Computed values

We ran r²SCAN on Cu2Au2Ga (space group Cmc21) and found that its N(E_F) including spin-orbit coupling is 0.28 per eV per atom. We ran r²SCAN on Ce2Pt3ZnSi4 (space group P-4m2) and found that its N(E_F) including spin-orbit coupling is 0.57 per eV per atom. When Sc2PtCu (space group Fm-3m) is calculated with r²SCAN, the N(E_F) including spin-orbit coupling is 0.58 per eV per atom and the cohesive energy per atom with spin-orbit coupling (SOC) is 5.10 eV atom⁻¹. We ran r²SCAN on Ba2AuZnSn2 (space group P-6m2) and found that its N(E_F) including spin-orbit coupling is 0.55 per eV per atom.